| crystal | symmetry | theory | result |
|---|---|---|---|
| InKTe2 | I4/mcm, #140 | r²SCAN+rVV10 | mean vibrational wavenumber of the K sublattice 101 cm^-1; mean vibrational wavenumber of the In sublattice 115 cm^-1; mean vibrational wavenumber of the Te sublattice 93 cm^-1 |
| Hf5Te4 | I4/m, #87 | DFT (r2SCAN) | mean vibrational wavenumber of the Hf sublattice 112 cm^-1; mean vibrational wavenumber of the Te sublattice 130 cm^-1 |
| L-Ta3LiO8 | - | DFT (r2SCAN) | mean vibrational wavenumber of the Li sublattice 274 cm^-1; mean vibrational wavenumber of the Ta sublattice 177 cm^-1; mean vibrational wavenumber of the O sublattice 467 cm^-1 |
| cesium monofluorophosphate | Pnma, #62 | DFT (r2SCAN) | mean vibrational wavenumber of the Cs sublattice 61 cm^-1; mean vibrational wavenumber of the P sublattice 617 cm^-1; mean vibrational wavenumber of the O sublattice 454 cm^-1; mean vibrational wavenumber of the F sublattice 294 cm^-1 |
| silver hexacyanocobaltate | P-31m, #162 | DFT (r2SCAN) | mean vibrational wavenumber of the Ag sublattice 94 cm^-1; mean vibrational wavenumber of the Co sublattice 357 cm^-1; mean vibrational wavenumber of the C sublattice 742 cm^-1; mean vibrational wavenumber of the N sublattice 556 cm^-1 |
| Mg2Ta2VO8 | C2/c | r²SCAN+U | mean vibrational wavenumber of the Mg sublattice 332 cm^-1; mean vibrational wavenumber of the Ta sublattice 181 cm^-1; mean vibrational wavenumber of the V sublattice 247 cm^-1; mean vibrational wavenumber of the O sublattice 463 cm^-1 |
| PdP2O7 | P21/c, #14 | DFT (r2SCAN) | mean vibrational wavenumber of the Pd sublattice 269 cm^-1; mean vibrational wavenumber of the P sublattice 619 cm^-1; mean vibrational wavenumber of the O sublattice 532 cm^-1 |
| Ag2BaGeTe3Se | P1, #1 | r²SCAN+rVV10 | centroid of the phonon DOS 102 cm^-1; Debye temperature from the first moment of the phonon density of states 196 K; largest gap in the phonon spectrum 47 cm^-1; zero-point energy 19.0 meV/atom; isochoric specific heat capacity (298 K) 0.219 J/g·K |
| Al4InCuSe8 | C2, #5 | DFT (r2SCAN) | mean vibrational wavenumber of the Cu sublattice 109 cm^-1; mean vibrational wavenumber of the In sublattice 124 cm^-1; mean vibrational wavenumber of the Al sublattice 309 cm^-1; mean vibrational wavenumber of the Se sublattice 149 cm^-1 |
| GeAs2O7 | P-1, #2 | DFT (r2SCAN) | mean vibrational wavenumber of the Ge sublattice 277 cm^-1; mean vibrational wavenumber of the As sublattice 335 cm^-1; mean vibrational wavenumber of the O sublattice 496 cm^-1 |
| Tl3KRb2Cl6 | C2/m, #12 | r²SCAN+rVV10 | mean vibrational wavenumber of the Rb sublattice 79 cm^-1; mean vibrational wavenumber of the K sublattice 114 cm^-1; mean vibrational wavenumber of the Tl sublattice 42 cm^-1; mean vibrational wavenumber of the Cl sublattice 113 cm^-1 |
| CsPaF6 | R-3 | DFT (r2SCAN) | mean vibrational wavenumber of the Cs sublattice 58 cm^-1; mean vibrational wavenumber of the Pa sublattice 126 cm^-1; mean vibrational wavenumber of the F sublattice 246 cm^-1 |
| GaBaTeO6 | P-31c, #163 | DFT (r2SCAN) | mean vibrational wavenumber of the Ba sublattice 87 cm^-1; mean vibrational wavenumber of the Ga sublattice 187 cm^-1; mean vibrational wavenumber of the Te sublattice 197 cm^-1; mean vibrational wavenumber of the O sublattice 413 cm^-1 |
| InMnYSe3 | P21/m, #11 | r²SCAN+rVV10 | mean vibrational wavenumber of the Y sublattice 139 cm^-1; mean vibrational wavenumber of the Mn sublattice 169 cm^-1; mean vibrational wavenumber of the In sublattice 50 cm^-1; mean vibrational wavenumber of the Se sublattice 130 cm^-1 |
| CuZn2F8 | C2/m | DFT (r2SCAN) | centroid of the phonon DOS 273 cm^-1; Debye temperature from the first moment of the phonon density of states 523 K; largest gap in the phonon spectrum 14 cm^-1; zero-point energy 50.7 meV/atom; isochoric specific heat capacity (298 K) 0.673 J/g·K |
| Cu3(CO3)2(OH)2 | P21/c, #14 | DFT (r2SCAN) | mean vibrational wavenumber of the Cu sublattice 209 cm^-1; mean vibrational wavenumber of the H sublattice 1708 cm^-1; mean vibrational wavenumber of the C sublattice 998 cm^-1; mean vibrational wavenumber of the O sublattice 515 cm^-1 |
| BaB5O7F3 | Cmc21, #36 | DFT (r2SCAN) | mean vibrational wavenumber of the Ba sublattice 114 cm^-1; mean vibrational wavenumber of the B sublattice 887 cm^-1; mean vibrational wavenumber of the O sublattice 590 cm^-1; mean vibrational wavenumber of the F sublattice 345 cm^-1 |
| IrCrZnO6 | P42nm, #102 | DFT (r2SCAN) | centroid of the phonon DOS 376 cm^-1; Debye temperature from the first moment of the phonon density of states 721 K; largest gap in the phonon spectrum 22 cm^-1; zero-point energy 69.9 meV/atom; isochoric specific heat capacity (298 K) 0.415 J/g·K |
| Ta7InO19 | P-6c2, #188 | DFT (r2SCAN) | mean vibrational wavenumber of the In sublattice 113 cm^-1; mean vibrational wavenumber of the Ta sublattice 181 cm^-1; mean vibrational wavenumber of the O sublattice 456 cm^-1 |
| AgBO2 | I-42d | DFT (r2SCAN) | mean vibrational wavenumber of the Ag sublattice 111 cm^-1; mean vibrational wavenumber of the B sublattice 714 cm^-1; mean vibrational wavenumber of the O sublattice 510 cm^-1 |
| VNbBa2O6 | I4/mmm, #139 | r²SCAN+U | mean vibrational wavenumber of the Ba sublattice 112 cm^-1; mean vibrational wavenumber of the Nb sublattice 253 cm^-1; mean vibrational wavenumber of the V sublattice 280 cm^-1; mean vibrational wavenumber of the O sublattice 396 cm^-1 |
| GaLa5Se8 | I-4, #82 | r²SCAN+rVV10 | mean vibrational wavenumber of the La sublattice 106 cm^-1; mean vibrational wavenumber of the Ga sublattice 61 cm^-1; mean vibrational wavenumber of the Se sublattice 128 cm^-1 |
| AlBa3N3 | P63/m, #176 | DFT (r2SCAN) | mean vibrational wavenumber of the Ba sublattice 92 cm^-1; mean vibrational wavenumber of the Al sublattice 395 cm^-1; mean vibrational wavenumber of the N sublattice 366 cm^-1 |
| Sn2MnBa3O9 | P-3m1, #164 | r²SCAN+U | mean vibrational wavenumber of the Ba sublattice 120 cm^-1; mean vibrational wavenumber of the Mn sublattice 296 cm^-1; mean vibrational wavenumber of the Sn sublattice 215 cm^-1; mean vibrational wavenumber of the O sublattice 375 cm^-1 |
| Ba2InTiS5 | Cmc21 | r²SCAN+rVV10 | mean vibrational wavenumber of the Ba sublattice 92 cm^-1; mean vibrational wavenumber of the In sublattice 127 cm^-1; mean vibrational wavenumber of the Ti sublattice 196 cm^-1; mean vibrational wavenumber of the S sublattice 222 cm^-1 |
| NbK3S4 | Pnma, #62 | r²SCAN+rVV10 | mean vibrational wavenumber of the K sublattice 106 cm^-1; mean vibrational wavenumber of the Nb sublattice 223 cm^-1; mean vibrational wavenumber of the S sublattice 209 cm^-1 |
| RbMoBr6 | C2/c | r²SCAN+U+rVV10 | centroid of the phonon DOS 109 cm^-1; Debye temperature from the first moment of the phonon density of states 208 K; largest gap in the phonon spectrum 24 cm^-1; zero-point energy 20.2 meV/atom; isochoric specific heat capacity (298 K) 0.293 J/g·K |
| CoSb2O6 | P42/mnm | r²SCAN+U | mean vibrational wavenumber of the Co sublattice 224 cm^-1; mean vibrational wavenumber of the Sb sublattice 241 cm^-1; mean vibrational wavenumber of the O sublattice 476 cm^-1 |
| ScNi2BiO6 | R3, #146 | r²SCAN+U | mean vibrational wavenumber of the Bi sublattice 157 cm^-1; mean vibrational wavenumber of the Ni sublattice 223 cm^-1; mean vibrational wavenumber of the Sc sublattice 269 cm^-1; mean vibrational wavenumber of the O sublattice 426 cm^-1 |
| NaCaIrH6 | F-43m | DFT (r2SCAN) | mean vibrational wavenumber of the Na sublattice 173 cm^-1; mean vibrational wavenumber of the Ca sublattice 183 cm^-1; mean vibrational wavenumber of the Ir sublattice 123 cm^-1; mean vibrational wavenumber of the H sublattice 1149 cm^-1 |
| Ni(C2H8N2)(C2O4) | C2/m, #12 | r²SCAN+rVV10 | mean vibrational wavenumber of the N sublattice 652 cm^-1; mean vibrational wavenumber of the H sublattice 1761 cm^-1; mean vibrational wavenumber of the Ni sublattice 221 cm^-1; mean vibrational wavenumber of the C sublattice 893 cm^-1; mean vibrational wavenumber of the O sublattice 515 cm^-1 |
| BiNa3O4 | P2/c, #13 | DFT (r2SCAN) | mean vibrational wavenumber of the Na sublattice 204 cm^-1; mean vibrational wavenumber of the Bi sublattice 150 cm^-1; mean vibrational wavenumber of the O sublattice 382 cm^-1 |